Computed values

crystal	case	method	remark	result
AgTaₓNb₁₋ₓO₃ (x = 0.25)/SrSnO₃, coherently strained to (001)-oriented AgTa₀.₂₅Nb₀.₇₅O₃	-	a dielectric-dependent hybrid with spin–orbit coupling	-	valence-band offset (AgTa₀.₂₅Nb₀.₇₅O₃ minus SrSnO₃) 1.413 eV; theoretical band gap of AgTa₀.₂₅Nb₀.₇₅O₃ 2.465 eV; theoretical band gap of SrSnO₃ 4.663 eV
Al-doped CoSi₂/Si(001) interface, 7-fold model (Al on Si site)	1.69×10¹⁴ cm⁻²	r²SCAN	another sort of site lies lower; the contact is strongly strained; an idealized interface; this method failed its lab check	substitutional impurity energy on the silicon site in the bulk region of CoSi₂, referenced to the principal interface site 0.18 eV